{"compound": "NdIr2B2", "space_group": "#70", "method": "r2SCAN", "ΔE_f [eV per atom]": -0.8}
{"compound": "ZrNb3", "space_group": "#71", "method": "r2SCAN", "volume [A^3/atom]": 19}
{"compound": "tantalum orthoborate", "space_group": "#141", "method": "r2SCAN", "avg. Bader charge (Ta) [e]": 3.09, "avg. Bader charge (B) [e]": 2.45, "avg. Bader charge (O) [e]": -1.39}
{"compound": "RbAgPuCl6", "space_group": "#163", "method": "r2SCAN+rVV10", "energy above the ground-state hull [meV/atom]": 37, "energy of cohesion [eV per atom]": 3.59, "ρ [g/cc]": 3.70, "SOC-corrected formation energy [eV per atom]": -1.868}
{"compound": "NbRuAs", "space_group": "F-43m", "method": "HSE06", "computed bandgap energy [eV]": 1.0}
{"compound": "LiYCu2As2", "space_group": "P-3m1", "method": "r2SCAN", "reflectivity for light of wavelength 450 nm [%]": 43, "reflectivity for light of wavelength 550 nm [%]": 43, "reflectivity for light of wavelength 633 nm [%]": 45, "reflectivity for light of wavelength 650 nm [%]": 45}
{"compound": "glaserite-type Na2BaMg(PO4)2", "space_group": "#164", "method": "r2SCAN", "m_e* (DOS) [m₀]": 0.48, "effective density of states at the conduction band edge at room temperature [cm^-3]": 8.3e+18, "energy separation between the two lowest conduction bands [eV]": 1.58, "hole effective mass m_p* [m₀]": 4.4, "density-of-states mass m_d* for holes [m₀]": 11, "effective density of states in the valence band at room temperature [cm^-3]": 9.6e+20}
{"compound": "La5CrPb3", "space_group": "#189", "method": "r2SCAN", "DOS at the Fermi level (SOC included) [per eV per atom]": 0.73}
{"compound": "o-holmium manganite", "method": "r2SCAN+U shifted to the HSE06 gap", "n (E ∥ a, λ = 589 nm)": 2.38, "index of refraction along b at a wavelength of 589 nm": 2.26, "refractive index n in the crystallographic c direction at λ = 589 nm": 2.48}
{"compound": "Cs2NaNpF6", "space_group": "#225", "method": "r2SCAN", "magnetic moment per atom [μ_B/atom]": 0.4}
{"compound": "CrZrO4", "space_group": "#1", "method": "r2SCAN+U", "energy above the ground-state hull [meV/atom]": 78, "ρ [g/cc]": 5.16}
{"compound": "PbCrPuO6", "space_group": "#163", "method": "r2SCAN", "m_e* (DOS) [m₀]": 13, "effective density of states at the conduction band edge at room temperature [cm^-3]": 1.2e+21, "energy separation to the next conduction band of the same spin [eV]": 0.00, "spin splitting between the conduction band edges [eV]": 0.62, "hole effective mass m_p* [m₀]": 3.8, "density-of-states mass m_d* for holes [m₀]": 5.4}
{"compound": "CaAg(SO4)2", "space_group": "#2", "method": "r2SCAN", "elastic constant C45 [GPa]": -0.2, "elastic constant C46 [GPa]": -2.9, "elastic constant C56 [GPa]": -6.4}
{"compound": "RuTa3Se8", "space_group": "Imm2", "method": "r2SCAN+rVV10", "Ru-site V_zz [×10²¹ V/m²]": -2.74, "asymmetry parameter of the electric field gradient at Ru": 0.76, "absolute value of eQV_zz/h at the ruthenium nucleus [MHz]": 30.5, "highest NQR transition frequency for Ru [MHz]": 8.39}
{"compound": "Ti3TeCl7", "space_group": "#156", "method": "r2SCAN+U+rVV10", "Ti-site V_zz [×10²¹ V/m²]": 7.23, "asymmetry parameter of the electric field gradient at Ti": 0.13, "absolute value of eQV_zz/h at the titanium nucleus [MHz]": 43.2, "highest NQR transition frequency for Ti [MHz]": 9.24, "Te-site V_zz [×10²¹ V/m²]": -8.31, "asymmetry parameter of the electric field gradient at Te": 0.00}
{"compound": "C24H24FeN6O2Se2", "space_group": "P-1", "method": "r2SCAN+rVV10", "average electron effective mass [m₀]": 4.30}